Task: estimate the rev-vdW-DF2 result for Mg in place of one Sc atom in the top plane of the Sc-terminated ScSi(010) surface (axes c < a < b).
Answer: perpendicular height of magnesium measured from the outermost atoms of the clean surface -0.04 Å, distance of Mg from the ideal lattice position 0.04 Å, nearest-neighbor Mg–Si distance 2.75 Å, nearest-neighbor Mg–Sc distance 3.16 Å, net Bader charge of Mg 1.44 e and maximum host-atom displacement 0.04 Å